Calculated properties

InGaZnO4 with an amorphous structure, O atom (neighbours Ga at 1.90 Å (which has 4 O), In at 2.13 Å (5 O), In at 2.14 Å (5 O); 2.67 Å from the defect) at an O vacancy (charge 0; the missing O was bonded to 1 In, 1 Ga and 1 Zn; nearest metals In at 1.8 Å, Zn at 1.9 Å, Ga at 2.3 Å, In at 2.9 Å and In at 3.5 Å) by LAK ΔSCF on r2SCAN geometries (remark: not checked against measurements; a learned potential made the glass) => O 1s XPS binding energy shift vs. the mean over O atoms in the defect-free film 0.31 eV
Al2O3 film on the In-terminated InAs(001) substrate, O atom (bonded to 1 Al at 1.80 Å and 2 In at 2.05 to 2.13 Å; 0.2 Å into the InAs from the interface) in a stack by PBEsol ΔSCF on HSE06 geometries (remark: atoms' shifts narrowly missed their lab check; one small model of the interface; includes this model's interface dipole) => core-level shift (CLS) of O 1s from its mean binding energy at interior sites of the amorphous Al2O3 -1.24 eV, O 1s XPS shift (initial-state part, referenced to the average peak position inside the amorphous Al2O3 film) 0.06 eV, total minus initial-state O 1s core-level shift (both relative to the mean line inside the amorphous Al2O3) -1.30 eV
a-InGaZnO (In:Ga:Zn = 2:1:3), O atom (neighbours Zn at 2.01 Å (which has 4 O), In at 2.14 Å (5 O), In at 2.14 Å (5 O), In at 2.37 Å (5 O)), sample 2, generated by quenching, no defect introduced by HSE06 ΔSCF on r2SCAN geometries (remark: not checked against measurements; a learned potential made the glass) => O 1s XPS binding energy shift vs. the mean over O atoms in the defect-free film 0.01 eV
atomistic model 2 of SiO2 on the (001) surface of silicon, O atom (bonded to 2 Si at 1.62 to 1.73 Å with an angle of 126°; 2.3 Å from the defect's centre; 0.4 Å into the Si from the interface) at interstitial H (charge -1; 2.5 Å into the Si from the interface) in a stack by HSE06 ΔSCF (remark: atoms' shifts narrowly missed their lab check; one small model of the interface) => O 1s CLS vs. the same atom with the defect absent -1.11 eV
ordered Hf0.5Zr0.5O2 (Pc, No. 7), hydrogen–hydrogen complex (H_i–H_i), polar orthorhombic phase, Hf and Zr in alternate (001) planes, charge 0, atom: O with 2 Hf at 2.14 to 2.32 Å and 2 Zr at 2.18 to 2.20 Å, 2.3 Å from the defect by HSE06 ΔSCF on r2SCAN geometries (remark: such values missed their lab check) => O 1s core-level shift relative to the same site in the perfect crystal -0.17 eV, O 1s BE shift referenced to the mean over O sites in the pristine host 0.06 eV
a-InGaZnO (In:Ga:Zn = 1:2:1), O atom (neighbours Ga at 1.82 Å (which has 4 O), Ga at 1.96 Å (6 O), Zn at 1.97 Å (5 O)), sample 3, generated by quenching, no defect introduced by LAK ΔSCF on r2SCAN geometries (remark: not checked against measurements; a learned potential made the glass) => O 1s XPS binding energy shift vs. the mean over O atoms in the defect-free film -0.06 eV
zinc-blende GaAs (F-43m), O on As's site next to Si on As's site, charge 0, atom: O with 3 Ga at 2.02 Å, part of the defect by r2SCAN ΔSCF (remark: such values missed their lab check; one k-point can split like atoms by about 0.3 eV) => ΔE_B(O 1s) relative to O_As (q = +1) -0.20 eV, initial-state contribution to the O 1s core-level shift relative to substitutional O on the As site in charge state +1 -0.21 eV, final-state contribution to the O 1s core-level shift relative to O on the As site in charge state +1 0.01 eV
amorphous InZnO_x (In/Zn = 1/5), O atom (neighbours Zn at 1.94 Å (which has 4 O), Zn at 1.96 Å (4 O), Zn at 2.00 Å (4 O), In at 2.20 Å (6 O)), sample 1, generated by quenching, no defect introduced by LAK ΔSCF on r2SCAN geometries (remark: not checked against measurements; a learned potential made the glass) => O 1s XPS binding energy shift vs. the mean over O atoms in the defect-free film 0.19 eV
a-SiO2 with CH3 bonded to surface Si at 4.1 groups/nm², O atom (in C2H4O2; bonded to H and C; donating an H bond to O) of reacted acetic acid (turned into C3H7O2 (with CH3 from the slab, on Si)), θ = 0.69 nm⁻² by HSE06 ΔSCF on r2SCAN+rVV10 geometries (remark: not checked against measurements; one small patch, and a learned potential made the glass; other products may be lower) => binding-energy shift ΔE_b of the O 1s photoemission peak, taking O attached to both H and C in gas-phase AcOH as zero -2.95 eV
Al2O3/4H-SiC(0001), O atom (bonded to 4 Al at 1.89 to 2.02 Å; 2.8 Å into the amorphous Al2O3 from the interface at the Si face (0001) of 4H-SiC) in a stack by PBEsol ΔSCF on HSE06 geometries (remark: atoms' shifts narrowly missed their lab check; one small model of the interface) => core-level shift (CLS) of O 1s from its mean binding energy at interior sites of the amorphous Al2O3 -0.15 eV, O 1s XPS shift (initial-state part, referenced to the average peak position inside the amorphous Al2O3 film) 0.19 eV, total minus initial-state O 1s core-level shift (both relative to the mean line inside the amorphous Al2O3) -0.34 eV
amorphous Al2O3 on (-201) β-Ga2O3, O atom (bonded to 3 Al at 1.80 to 1.82 Å; 5.7 Å into the amorphous Al2O3 from the interface) in a stack by r2SCAN ΔSCF on HSE06 geometries (remark: atoms' shifts narrowly missed their lab check; one small model of the interface; the glass has partly ordered; includes this model's interface dipole) => O 1s core-level shift (CLS) referenced to the mean binding energy within the β-phase Ga2O3 0.68 eV
amorphous Al2O3 on cubic bixbyite In2O3(001), O atom (bonded to 1 H at 0.96 Å and 2 Al at 1.81 to 1.87 Å; bonded to the added H; 3.6 Å into the amorphous Al2O3 from the interface) at interstitial H (charge +1; 4.2 Å into the amorphous Al2O3 from the interface) in a stack by r2SCAN ΔSCF on HSE06 geometries (remark: atoms' shifts narrowly missed their lab check; one small model of the interface; includes a wider rearrangement of the stack) => O 1s CLS vs. the same atom with the defect absent 2.44 eV
amorphous InGaO_x (In/Ga = 3/1), O atom (neighbours In at 2.04 Å (which has 6 O), In at 2.06 Å (5 O), In at 2.07 Å (3 O); 3.63 Å from the defect) at an O vacancy (charge 0; the missing O was bonded to 4 In; nearest metals In at 1.8 Å, In at 2.2 Å, In at 2.3 Å, In at 2.4 Å and Ga at 3.6 Å) by r2SCAN ΔSCF (remark: not checked against measurements; a learned potential made the glass) => O 1s XPS binding energy shift vs. the mean over O atoms in the defect-free film -0.54 eV
sinoite (N2OSi2), germanium-for-silicon substitution, charge 0, atom: O with 1 Si at 1.62 Å and 1 Ge at 1.75 Å, 1.8 Å from the defect by r2SCAN ΔSCF (remark: such values missed their lab check) => O 1s core-level binding energy shift from the defect-free crystal -0.36 eV, initial-state O 1s binding-energy shift with respect to the pristine crystal -0.02 eV, ΔE_B(O 1s) due to final-state effects (vs. the pristine host) -0.34 eV
amorphous InZnO_x (In/Zn = 1/1), O atom (neighbours Zn at 1.93 Å (which has 4 O), Zn at 1.96 Å (2 O), Zn at 1.97 Å (5 O), In at 2.12 Å (5 O); 3.06 Å from the defect) at an O vacancy (charge 0; the missing O was bonded to 1 In and 3 Zn; nearest metals Zn at 1.4 Å, Zn at 1.8 Å, Zn at 1.9 Å, In at 2.3 Å and Zn at 3.0 Å) by r2SCAN ΔSCF (remark: not checked against measurements; a learned potential made the glass) => O 1s XPS binding energy shift vs. the mean over O atoms in the defect-free film 0.22 eV
SiO2/GaN structure with polar interfaces, O atom (bonded to 2 Si at 1.61 to 1.63 Å with an angle of 148°; 1.3 Å into the amorphous SiO2 from the interface at the N face (000-1) of GaN) in a stack by HSE06 ΔSCF (remark: atoms' shifts narrowly missed their lab check; one small model of the interface) => core-level shift (CLS) of O 1s from its mean binding energy at interior sites of the amorphous SiO2 -0.28 eV